hexagonal Re3Ba5O15Cl (space group P6_3cm) by r2SCAN -> electron occupation of the 3p subshell per chlorine atom 5.8, barycentre of the filled part of the Cl 3p band referenced to the valence band edge Ev -1.35 eV
hexagonal Ga2Ni7Ge2 (space group P-6m2) by r2SCAN -> electron occupation of the 3d subshell per nickel atom 8.9, Ni 3d-band center vs. EF (occupied states) -2.02 eV, electron occupation of the 4s subshell per gallium atom 1.3, Ga 4s-band center vs. EF (occupied states) -7.11 eV, electron occupation of the 4p subshell per gallium atom 2.4, Ga 4p-band center vs. EF (occupied states) -3.78 eV
tetragonal Ni2EuSiP (space group I4mm) by r2SCAN -> electron occupation of the 5d subshell per europium atom 2.2, electron occupation of the 4f subshell per europium atom 6.7, Eu 4f-band center vs. EF (occupied states) -0.45 eV, electron occupation of the 3d subshell per nickel atom 8.9, Ni 3d-band center vs. EF (occupied states) -2.21 eV, electron occupation of the 3p subshell per silicon atom 2.8
monoclinic PuHgO4 (space group P2_1/c) by r²SCAN+U -> electron occupation of the 2p subshell per oxygen atom 4.5, barycentre of the filled part of the O 2p band referenced to the valence band edge Ev -2.54 eV
rhombohedral Ga2HgBaBr8 (space group R-3) by r²SCAN+rVV10 -> electron occupation of the 4p subshell per gallium atom 1.6, electron occupation of the 4p subshell per bromine atom 5.4, barycentre of the filled part of the Br 4p band referenced to the valence band edge Ev -2.82 eV
Ba3Ni2P4 (space group C2/m) by r2SCAN -> electron occupation of the 5p subshell per barium atom 6.0, Ba 5p-band center vs. EF (occupied states) -13.59 eV, electron occupation of the 3d subshell per nickel atom 8.9, Ni 3d-band center vs. EF (occupied states) -2.06 eV, electron occupation of the 3p subshell per phosphorus atom 4.3, P 3p-band center vs. EF (occupied states) -3.05 eV
hexagonal Ni11Y3Ge4 (space group P6_3/mmc) by r2SCAN -> electron occupation of the 4p subshell per germanium atom 3.1, Ge 4p-band center vs. EF (occupied states) -3.88 eV
DyPd2In (space group Fm-3m) by r2SCAN -> electron occupation of the 5p subshell per indium atom 2.2, In 5p-band center vs. EF (occupied states) -2.70 eV
tetragonal ordered FeCoNiGa0.5Al0.5 (space group P-4m2) by r2SCAN -> electron occupation of the 3d subshell per iron atom 6.6, Fe 3d-band center vs. EF (occupied states) -3.82 eV, electron occupation of the 3d subshell per cobalt atom 7.8, Co 3d-band center vs. EF (occupied states) -2.92 eV, electron occupation of the 3d subshell per nickel atom 8.8, Ni 3d-band center vs. EF (occupied states) -2.83 eV
Ba3La2PuTe6 (space group C2/m) by r²SCAN+rVV10 -> electron occupation of the 5f subshell per plutonium atom 5.7, Pu 5f-band center vs. EF (occupied states) -0.67 eV, electron occupation of the 5s subshell per tellurium atom 1.7, Te 5s-band center vs. EF (occupied states) -11.85 eV, electron occupation of the 5p subshell per tellurium atom 4.8, Te 5p-band center vs. EF (occupied states) -3.57 eV
tetragonal Ga12NiLa2 (space group P4/nbm) by r2SCAN -> electron occupation of the 4s subshell per gallium atom 1.0, Ga 4s-band center vs. EF (occupied states) -6.62 eV, electron occupation of the 4p subshell per gallium atom 2.0, Ga 4p-band center vs. EF (occupied states) -3.65 eV
C8H12CuN6O4 (space group P-1) by r²SCAN+rVV10 -> electron occupation of the 3d subshell per copper atom 9.3, barycentre of the filled part of the Cu 3d band referenced to the valence band edge Ev -2.29 eV, electron occupation of the 2p subshell per carbon atom 2.8, barycentre of the filled part of the C 2p band referenced to the valence band edge Ev -5.90 eV, electron occupation of the 2p subshell per oxygen atom 4.5, barycentre of the filled part of the O 2p band referenced to the valence band edge Ev -4.73 eV
monoclinic Hf6GeAs3P2 (space group C2/m) by r2SCAN -> electron occupation of the 5d subshell per hafnium atom 3.1, Hf 5d-band center vs. EF (occupied states) -3.67 eV, electron occupation of the 4s subshell per germanium atom 1.3, Ge 4s-band center vs. EF (occupied states) -9.54 eV, electron occupation of the 4p subshell per germanium atom 3.1, Ge 4p-band center vs. EF (occupied states) -3.17 eV
monoclinic Al2Au5Ag2 (space group C2/m) by r2SCAN -> electron occupation of the 4d subshell per silver atom 9.8, Ag 4d-band center vs. EF (occupied states) -4.89 eV, electron occupation of the 5d subshell per gold atom 9.7, Au 5d-band center vs. EF (occupied states) -4.90 eV, electron occupation of the 3p subshell per aluminum atom 2.5, Al 3p-band center vs. EF (occupied states) -4.25 eV
monoclinic CeAgTl2Cl6 (space group P2_1/c) by r²SCAN+U -> electron occupation of the 6s subshell per thallium atom 2.0, barycentre of the filled part of the Tl 6s band referenced to the valence band edge Ev -4.25 eV, electron occupation of the 6p subshell per thallium atom 0.7, electron occupation of the 4d subshell per silver atom 9.9, barycentre of the filled part of the Ag 4d band referenced to the valence band edge Ev -2.31 eV, electron occupation of the 5d subshell per cerium atom 1.6
rhombohedral CrAg7F12 (space group R-3) by r²SCAN+U -> electron occupation of the 4d subshell per silver atom 9.7, Ag 4d-band center vs. EF (occupied states) -1.95 eV, electron occupation of the 3d subshell per chromium atom 3.9, Cr 3d-band center vs. EF (occupied states) -2.70 eV, electron occupation of the 2p subshell per fluorine atom 5.7, F 2p-band center vs. EF (occupied states) -4.03 eV
C10H16MnO9S (space group P21) by r²SCAN+rVV10 -> electron occupation of the 3d subshell per manganese atom 5.2, barycentre of the filled part of the Mn 3d band referenced to the valence band edge Ev -1.59 eV, electron occupation of the 1s subshell per hydrogen atom 0.5, barycentre of the filled part of the H 1s band referenced to the valence band edge Ev -7.43 eV, electron occupation of the 2p subshell per carbon atom 2.6, barycentre of the filled part of the C 2p band referenced to the valence band edge Ev -6.07 eV
monoclinic NiNb2Te6 (space group C2/m) by r²SCAN+rVV10 -> electron occupation of the 5p subshell per tellurium atom 4.2, Te 5p-band center vs. EF (occupied states) -3.04 eV
RbNiPdF6 (space group C2) by r²SCAN+U -> electron occupation of the 4p subshell per rubidium atom 6.0, barycentre of the filled part of the Rb 4p band referenced to the valence band edge Ev -8.54 eV, electron occupation of the 3d subshell per nickel atom 8.1, barycentre of the filled part of the Ni 3d band referenced to the valence band edge Ev -2.61 eV, electron occupation of the 4d subshell per palladium atom 7.9, barycentre of the filled part of the Pd 4d band referenced to the valence band edge Ev -3.05 eV
trigonal Sb4SiTe7 (space group P-3m1) by r²SCAN+rVV10 -> electron occupation of the 5s subshell per antimony atom 1.9, barycentre of the filled part of the Sb 5s band referenced to the valence band edge Ev -9.32 eV, electron occupation of the 5p subshell per antimony atom 2.8, electron occupation of the 3p subshell per silicon atom 2.2, electron occupation of the 5s subshell per tellurium atom 1.9, barycentre of the filled part of the Te 5s band referenced to the valence band edge Ev -11.58 eV
K4Cd2PbSn (space group Amm2) by r2SCAN -> electron occupation of the 6p subshell per lead atom 3.9, barycentre of the filled part of the Pb 6p band referenced to the valence band edge Ev -1.10 eV, electron occupation of the 5s subshell per tin atom 1.7, barycentre of the filled part of the Sn 5s band referenced to the valence band edge Ev -6.47 eV, electron occupation of the 5p subshell per tin atom 3.9, barycentre of the filled part of the Sn 5p band referenced to the valence band edge Ev -1.14 eV
monoclinic Zn2RuLa (space group C2/c) by r2SCAN -> electron occupation of the 5d subshell per lanthanum atom 2.5, La 5d-band center vs. EF (occupied states) -2.36 eV, electron occupation of the 4f subshell per lanthanum atom 0.3, La 4f-band center vs. EF (occupied states) -1.54 eV, electron occupation of the 4d subshell per ruthenium atom 7.6, Ru 4d-band center vs. EF (occupied states) -2.00 eV
tetragonal Cu2Rh4Y2B (space group I4/mmm) by r2SCAN -> electron occupation of the 2p subshell per boron atom 2.5, B 2p-band center vs. EF (occupied states) -4.40 eV
tetragonal Pt4ScLa2Si3 (space group P-4m2) by r2SCAN -> electron occupation of the 5d subshell per platinum atom 8.9, Pt 5d-band center vs. EF (occupied states) -4.09 eV, electron occupation of the 3p subshell per silicon atom 2.9, Si 3p-band center vs. EF (occupied states) -3.71 eV